Simulation summary

With r2SCAN on HSE06 geometries, we obtain for a Sn–W defect pair (SnHf–WHf) in baddeleyite-type HfO2 (charge 0, spin 1, about C1 symmetry, nucleus: W with 7 O at 2.02 to 2.19 Å, part of the defect and with the most spin) (remark: transition-metal guests' couplings missed their lab check; the orbital term is left out, and may be large; the isotropic part lacks core polarization; in a test radical the isotropic part was over 25% off the all-electron value) a dipolar hyperfine constant T(¹⁸³W) (A∥ = A_iso + 2T) of -8.26 MHz.
With PBEsol on HSE06 geometries, we obtain for an Al–W defect pair (AlZr–WHf) in HfZrO4 in #7 (polar orthorhombic phase, Hf and Zr in alternate (001) planes, charge +2, spin 1/2, about C1 symmetry, nucleus: W with 7 O at 1.83 to 2.20 Å, part of the defect, 3.27 Å from the atom with the most spin) (remark: transition-metal guests' couplings missed their lab check; the isotropic part lacks core polarization) a dipolar hyperfine constant T(¹⁸³W) (A∥ = A_iso + 2T) of 0.27 MHz.